First-principles data

β-Si₃N₄(0001) slab capped with 6.0 NH₂/nm² and 6.0 NH/nm², etch step (*N)2TiF2 + HCl(g) → (*N)TiClF2 + *NH (HCl breaking the Ti-N back bond; once the site has reacted with 1 HF; Ti in place of the reacting Si atom; the site also has a dative bond to *NH2), 1.50 nm² surface cell by HSE06-D3(BJ)//r²SCAN+rVV10 (remark: not checked against measurements) -> product energy relative to the separated reactants -1.28 eV
amorphous In-Ga-O with In:Ga = 2:1, Ga atom (bonded to 5 O; 3.27 Å from the defect) at interstitial H (charge +1; as a hydroxyl; nearest metals In at 2.6 Å, In at 2.8 Å, In at 2.8 Å, Ga at 3.3 Å and In at 3.6 Å) by HSE06 on r²SCAN geometries (remark: such values missed their lab check; a learned potential made the glass) -> ⁷¹Ga quadrupolar coupling constant C_Q 21.9 MHz
HCHO* → HCO* + H* on ethylbenzene-precovered Ru(0001) (1.3 molecules/nm²), 1.59 nm² cell, PhEt: ethylbenzene by r²SCAN+rVV10//rev-vdW-DF2 (remark: the same calculation in rev-vdW-DF2 missed its lab check on clean surfaces' barriers) -> Ea from the adsorbed reactant 0.23 eV
aqueous-phase Si–H bond scission in Si(OH)₃-H by water (aided by NH₃), microsolvated by 3 extra waters, 1 mol/L etchant, associative route by ωB97M-V/SMD//B3LYP-D4 (remark: this method missed its lab check) -> gas-phase electronic component of the free-energy barrier at 25 °C 33.3 kJ mol⁻¹, continuum solvation component of the Gibbs free energy barrier at 25 °C -17.9 kJ mol⁻¹, zero-point energy contribution to the Gibbs free energy of activation at 25 °C 6.6 kJ mol⁻¹, finite-temperature enthalpy correction to the Gibbs free energy barrier (without ZPVE) at 25 °C -3.7 kJ mol⁻¹, −TΔS contribution to ΔG‡ at 25 °C 58.5 kJ mol⁻¹
amorphous In-Ga-O with In:Ga = 1:2, O atom (bonded to 2 In and 1 Ga at 1.84 to 2.29 Å), undefected host, quenched structure no. 8 by HSE06 on r²SCAN geometries (remark: such values missed their lab check; a learned potential made the glass) -> ¹⁷O C_Q 5.63 MHz
the gas-phase protolysis Rh(hfac)(CO)2 + N2H4 → Rh(NH2NH)(CO)2 + Hhfac, Hhfac: hexafluoroacetylacetone (enol), hfac: hexafluoroacetylacetonate by PW6B95-D3(BJ)//ωB97X-D3(BJ) (remark: the same calculation in ωB97M-V missed its lab check on transition metals' reaction enthalpies) -> 298 K reaction enthalpy 75.1 kJ mol⁻¹
a shorted capacitor of polar (Pca21) Hf0.5Zr0.5O2 (001) between TaC(110) electrodes, 8 cation planes thick, ordered alloy, rock-salt TaC strained to fit the film, abrupt single-domain model, polarization counted from cubic fluorite by TASK on r²SCAN+rVV10 geometries (remark: not checked against measurements) -> internal electric field along the film normal (positive along the polarization) -7.1 MV/cm
SeZn, complex of chlorine at the selenium position and the zinc vacancy, minimum-energy configuration at every charge state by r2SCAN (remark: not checked against measurements) -> lowest principal value of the elastic dipole tensor for q = -1, EF = E_VBM (positive = expansive) -5.0 eV, intermediate principal value of the force dipole tensor (elastic dipole, positive for dilation of the crystal) in the -1 charge state, EF at the valence band top -5.0 eV, highest principal component of the elastic dipole tensor, P_max (charge state -1, Fermi level at the valence band maximum, positive for expansion of the host) -4.1 eV
reaction Cu(P(CH3)3)(Cp)* → Cu(cyclo[CCHCHCHCH])(P(CH3)3)* + H* on Al-terminated θ-CuAl2(001) precovered with 2.7 CH3CH(CH2)CH3 per nm², surface cell area 1.83 nm² by r²SCAN+rVV10//rev-vdW-DF2 (remark: the same calculation in rev-vdW-DF2 missed its lab check on clean surfaces' barriers; the barrier may be far too high, as the path may not begin at the reactant's lowest pose; the surface itself rearranges; the search may have missed a lower arrangement of the layer) -> transition-state energy relative to the gas-phase reactant -1.24 eV, transition-state energy relative to that on the clean surface, both referenced to the gas phase -0.45 eV
pristine NiAl(110), ordered monolayer of the alkyne C10H18 (R-C≡CH → RCC* + ½ H2, R = octyl), 4.33 molecules per square nanometre, with 1 in the computational cell by rev-vdW-DF2 (remark: this kind of calculation missed its lab check; such tilts were far too large) -> cant angle of the chains from the surface normal 37 °
amorphous In₂O₃ (a-In₂O₃), O atom (bonded to 3 In at 2.03 to 2.09 Å), undefected host, quenched structure no. 6 by HSE06 on r²SCAN geometries (remark: such values missed their lab check; a learned potential made the glass) -> ¹⁷O C_Q 5.35 MHz
the gas-phase ion-pair formation e⁻ + Ge(NHMe)(NEtMe) → Ge(NHMe)⁻ + NEtMe⁺ (rearranged) + e⁻ by CCSD(T)//ωB97X-D3(BJ) (remark: not checked against measurements; a ground state's spin is unsure) -> thermochemical threshold at 0 K 8.09 eV
AlN, complex of boron at the aluminum position and magnesium at the aluminum position, 0 charge state, S = 1/2, symmetry close to Cs by DD-PBE0 on HSE06 geometries -> total net spin on aluminum atoms 0.01 electrons, total net spin on boron atoms 0.00 electrons, total net spin on magnesium atoms 0.00 electrons, total net spin on nitrogen atoms 0.99 electrons
the reaction SiI2OH* → SiI2* + OH* on Mo/Si-terminated tetragonal MoSi2(110) by RPBE//rev-vdW-DF2 (remark: not checked against measurements) -> surface reaction energy ΔE, each adsorbate in its own cell 0.73 eV
near-interface V_O–N defect in the Al₂SiO₅/GaN(0001) stack, amorphous Al₂SiO₅ on GaN(0001) (Ga face), interface no. 1, 0.8 Å from the interface into the Al₂SiO₅ by r2SCAN (remark: one site in one model; a metastable level in HSE06; the same calculation in HSE06 missed its lab check) -> Fermi level position above the GaN VBM where the stable charge state changes between +2 and +1 1.10 eV
ferroelectric LiTaO3 (R3c), Mn on Ta's site by DD-RSH-CAM (remark: this charge state isn't settled) -> minimum Mn–O interatomic distance in charge state +2 1.84 Å, manganese displacement from the lattice site in the +2 charge state 0.27 Å, minimum Mn–O interatomic distance in charge state +1 1.84 Å, manganese displacement from the lattice site in the +1 charge state 0.23 Å, minimum Mn–O interatomic distance in charge state 0 1.85 Å, manganese displacement from the lattice site in the 0 charge state 0.17 Å
interstitial Ga near the a-HfO₂/a-InGaZn₄O₇ interface, 0.1 Å inside a-HfO₂ from interface 2, O coordination number 5 (q = +3) and 5 (q = +1) by TASK (remark: one site in one model; one charge is only metastable; the same calculation in HSE06 missed its lab check) -> trap energy ET − EV for the +3/+2 transition, with respect to the a-InGaZn₄O₇ valence band 3.58 eV, trap energy ET − EV for the +3/+1 transition, with respect to the a-InGaZn₄O₇ valence band 2.49 eV
oxygen vacancy near the a-Al₂O₃/a-SiO₂ interface, 6.1 Å into the amorphous SiO2 from interface 1, total charge 0, reaction: among the atoms of Si-Si + H2O, a step that breaks O-H and forms Si-H by r2SCAN (remark: one path at one site in one model; a more direct path may be much lower; may include a change elsewhere in the stack; the start is hardly a minimum; the top is that of the reactants' approach, before the bond breaks; the bond breaks after this top; not checked against measurements) -> forward barrier height 0.02 eV
amorphous InGaZnO_x (In/Ga/Zn molar ratio 5/1/3), O atom (bonded to 3 In and 1 Zn; 2.50 Å from the defect) at interstitial H (charge +1; as a hydroxyl; nearest metals In at 2.6 Å, In at 2.6 Å, In at 2.7 Å, In at 2.7 Å and In at 2.8 Å) by HSE06 on r²SCAN geometries (remark: such values missed their lab check; a learned potential made the glass) -> ¹⁷O C_Q -2.05 MHz
C (Fd-3m), complex of a germanium substitutional and a nitrogen substitutional, charge 0, spin 1/2, about Cs symmetry, nucleus: N with 2 C at 1.43 Å and 1 Ge at 1.73 Å, part of the defect, 2.02 Å from the atom with the most spin by HSE06 -> ¹⁴N isotropic hyperfine coupling constant 110 MHz, nitrogen-14 anisotropic hyperfine parameter (A∥ − a)/2 10.2 MHz, CQ(¹⁴N) -4.15 MHz, η_EFG 0.77, spin density integrated over the atom's Voronoi cell 0.187 electrons, net s-electron spin within the atom's projector augmented-wave sphere 0.035 electrons
theta-Al₂O₃, complex of hafnium at the aluminum position and hafnium at the aluminum position, charge +1, spin 1/2, on the Al site with 6 O at a mean 1.93 Å and the Al site with 6 O at a mean 1.93 Å, about Cs symmetry, nucleus: O with 2 Al at 1.79 to 1.94 Å and 2 Hf at 2.15 to 2.16 Å, 2.15 Å from the atom with the most spin by HSE06 -> a_iso(¹⁷O) 2.39 MHz, ¹⁷O anisotropic HFCC A_aniso (A∥ = A_iso + 2A_aniso) -4.35 MHz, quadrupolar coupling constant χ of oxygen-17 -1.74 MHz, η_EFG 0.27, spin density integrated over the atom's Voronoi cell 0.066 electrons, p-projected spin magnetization within the atom's PAW sphere 0.001 electrons
amorphous In-Zn-O with In:Zn = 5:1, O atom (bonded to 3 In and 1 Zn; 3.31 Å from the defect) at an O vacancy with one H 2.1 Å away (charge -1; as H on metal; the missing O was bonded to 3 In; the metals nearest to the vacant site are In at 1.7 Å, In at 1.8 Å, In at 2.2 Å, In at 3.6 Å and In at 3.9 Å) by LAK on r²SCAN geometries (remark: such values missed their lab check; a learned potential made the glass; the structure isn't a minimum in HSE06; metals trap two of the electrons, and in HSE06 such forms are almost never as stable as charge +1) -> ¹⁷O C_Q -2.30 MHz
silicon (space group Fd-3m) substitutionally doped with lead to 3.9×10²⁰ atoms/cm³ (0.781 atomic percent), neutral dopants in a periodic supercell, undoped r2SCAN lattice parameters, without SOC by LAK on r²SCAN geometries (remark: the same calculation in HSE06 missed its lab check) -> theoretical doping-induced band gap change between the host-like band edges -0.052 eV
silicon-rich hydrogenated amorphous silicon nitride (SiN:H) with 13% H (modelled as Si52N56H16), one He atom, at one cell's lowest site, centred 2.52 Å from the nearest atom of the undisturbed glass, closest contact He to H 2.56 Å by rev-vdW-DF2 on r²SCAN+rVV10 geometries (remark: not checked against measurements; the glass is a bond-switching model) -> solution energy E_sol (gas-phase reference, negative = bound) -0.03 eV